Calculated properties

Formula, Symmetry, Functional, E_form [eV per atom], observed
AuCoO₂, No. 166, RPA@r2SCAN, -0.8, -
CaSnSe2, R-3m, LDA, -1.2, -
Ce₂O₂S, No. 164, PBEsol, -3.1, "formation enthalpy -430 kcal/mol, or -3.73 eV/atom (298 K)"
LiCu2Sb2, I4/mmm, r2SCAN, -0.1, -